Calculated properties

* orthorhombic Sr2TiSnO6 in No. 38: HSEsol theoretical band gap 3.90 eV
* SnZrF6, ultrathin sheet, +0.5% equibiaxial in-plane strain: HSE06@PBE theoretical band gap 6.53 eV
* tetragonal SrCuNiAs2 in No. 119, uniaxial [100] strain of +3%: DFT (PBEsol) theoretical band gap 0.00 eV
* hexagonal AlB3N4 in No. 187, P = 8 GPa: GW (G0W0@PBE) theoretical band gap 4.75 eV